First-principles data

B2 YCd; PBEsol + Boltzmann transport with electron-phonon scattering (remark: the same calculation in r2SCAN missed its lab check); phonon-limited electrical resistivity at 295 K: 40.9 uOhm cm; electron mean free path λ at 295 K, from the ρλ product and the phonon-limited resistivity: 2.99 nm